r2SCAN with HSE06 band edges run on yttrium oxide fluoride (YOF) (Pnma), O_F defect, in the growth limit that most favours this defect finished: formation energy at the VBM for charge state 0 = 1.49 eV, formation energy at the VBM for charge state -1 = 2.79 eV
r2SCAN with HSE06 band edges run on MgCdO2 (R3m), Cl on O's site, site 3a at 0 0 0.37, in the growth that favours it most (remark: further charges may be stable) finished: formation energy at the VBM for charge state +1 = -1.22 eV, formation energy at the VBM for charge state 0 = 0.90 eV
r2SCAN with HSE06 band edges run on Ti3GeO8 (C222), O_i defect, in the growth limit that most favours this defect (remark: further charges may be stable) finished: formation energy at the VBM for charge state +4 = 0.26 eV, formation energy at the VBM for charge state +3 = -0.55 eV, formation energy at the VBM for charge state +2 = 0.25 eV
r2SCAN with HSE06 band edges run on dolomite CaMg(CO3)2 (R-3), interstitial Ca, in the growth that favours it most (remark: further charges may be stable) finished: formation energy at the VBM for charge state +2 = -2.08 eV, formation energy at the VBM for charge state +1 = 1.71 eV, formation energy at the VBM for charge state 0 = 6.06 eV
r2SCAN with HSE06 band edges run on monoclinic dibarium titanate, La_Ba defect, lattice site 4e (0.03, -0.0, 0.3), growth environment where the defect forms most readily finished: formation energy at the VBM for charge state +1 = -3.95 eV, formation energy at the VBM for charge state 0 = 0.62 eV
r2SCAN with HSE06 band edges run on beryllium telluride (BeTe) (F-43m), Mn_Be defect, in the growth limit that most favours this defect finished: formation energy at the VBM for charge state +1 = 0.68 eV, formation energy at the VBM for charge state 0 = 0.60 eV
r2SCAN with HSE06 band edges run on TbBi2O4Br (P4/mmm), F_O defect, in the growth limit that most favours this defect finished: formation energy at the VBM for charge state 0 = 0.62 eV
r2SCAN+rVV10 with HSE06 band edges run on AgCu2NbSe4 (P-42m), Mg_Cu defect, in the growth limit that most favours this defect (remark: further charges may be stable) finished: formation energy at the VBM for charge state -1 = 3.92 eV
r2SCAN with HSE06 band edges run on B-Ta2O5 (C2/c), interstitial Ag, in the growth that favours it most (remark: further charges may be stable) finished: formation energy at the VBM for charge state +1 = -0.76 eV
r2SCAN with HSE06 band edges run on strontium metasilicate (SrSiO3) (P-1), C_O defect, Wyckoff position 2i (0.44, 0.69, 0.86), at the chemical potential limit that most favours the defect finished: formation energy at the VBM for charge state +4 = -1.91 eV, formation energy at the VBM for charge state +3 = -1.33 eV, formation energy at the VBM for charge state +2 = -0.52 eV
r2SCAN with HSE06 band edges run on dimagnesium silicate (Mg2SiO4) (P-3m1), Al_Mg defect, defect at 3f (0.5, 0, 0.5), synthesis conditions under which it forms most readily (remark: further charges may be stable) finished: formation energy at the VBM for charge state +1 = -3.60 eV
r2SCAN with HSE06 band edges run on hafnium titanate (HfTiO4) (P-1), Hf_Ti defect, in the growth limit that most favours this defect (remark: further charges may be stable) finished: formation energy at the VBM for charge state 0 = 0.37 eV
r2SCAN with HSE06 band edges run on Pb2ZrTiO6 (R3m), W on Ti's site, in the growth that favours it most finished: formation energy at the VBM for charge state +2 = -4.49 eV, formation energy at the VBM for charge state 0 = 1.94 eV, formation energy at the VBM for charge state -1 = 5.36 eV
r2SCAN with HSE06 band edges run on baddeleyite-type hafnium dioxide, Mn_Hf defect, in the growth limit that most favours this defect finished: formation energy at the VBM for charge state +3 = 0.69 eV
r2SCAN with HSE06 band edges run on rock-salt SrO (Fm-3m), C on O's site, in the growth that favours it most (remark: further charges may be stable) finished: formation energy at the VBM for charge state +2 = -0.83 eV
r2SCAN with HSE06 band edges run on RbSmO2 (R-3m), vanadium substituting for Sm, in the growth limit that most favours this defect (remark: further charges may be stable) finished: formation energy at the VBM for charge state +2 = -3.00 eV, formation energy at the VBM for charge state +1 = -0.32 eV, formation energy at the VBM for charge state 0 = 2.84 eV, formation energy at the VBM for charge state -1 = 6.58 eV
r2SCAN with HSE06 band edges run on ilmenite LN, C_O defect, in the growth limit that most favours this defect finished: formation energy at the VBM for charge state +3 = -5.78 eV, formation energy at the VBM for charge state 0 = 4.98 eV, formation energy at the VBM for charge state -1 = 8.52 eV, formation energy at the VBM for charge state -2 = 11.89 eV
r2SCAN with HSE06 band edges run on La3ONS2 (C2/m), F_S defect, Wyckoff position 4i (0.37, 0, 0.52), at the chemical potential limit that most favours the defect (remark: further charges may be stable) finished: formation energy at the VBM for charge state +1 = -1.74 eV
r2SCAN with HSE06 band edges run on Bi6HfO8(PO4)2 (C2), Hf_Bi defect, growth environment most conducive to this defect, lattice site 4c (0.17, 0.5, 0.68) (remark: further charges may be stable) finished: formation energy at the VBM for charge state +1 = -1.40 eV
r2SCAN with HSE06 band edges run on M-type holmium orthotantalate, Ta_i defect, in the growth limit that most favours this defect finished: formation energy at the VBM for charge state +1 = 0.62 eV
r2SCAN with HSE06 band edges run on scandium orthotantalate (ScTaO4) (Pnc2), O_i defect, in the growth limit that most favours this defect (remark: further charges may be stable) finished: formation energy at the VBM for charge state +3 = 0.69 eV, formation energy at the VBM for charge state +2 = 0.50 eV
r2SCAN+rVV10 with HSE06 band edges run on Ag2InGaSe4 (I-4), Mn on Ga's site, in the growth that favours it most (remark: further charges may be stable) finished: formation energy at the VBM for charge state 0 = 0.56 eV, formation energy at the VBM for charge state -1 = 1.13 eV
r2SCAN with HSE06 band edges run on BiScO4 (Cmmm), Cl_O defect, 4g site (0.31, 0, 0), chemical potentials set by the decomposition products (remark: further charges may be stable) finished: formation energy at the VBM for charge state +1 = 1.40 eV
r2SCAN with HSE06 band edges run on BaSi(PO4)2 (C2/m), Pr_Ba defect, in the growth limit that most favours this defect finished: formation energy at the VBM for charge state +1 = -2.06 eV, formation energy at the VBM for charge state 0 = 3.42 eV, formation energy at the VBM for charge state -1 = 9.69 eV, formation energy at the VBM for charge state -2 = 16.30 eV, formation energy at the VBM for charge state -3 = 23.64 eV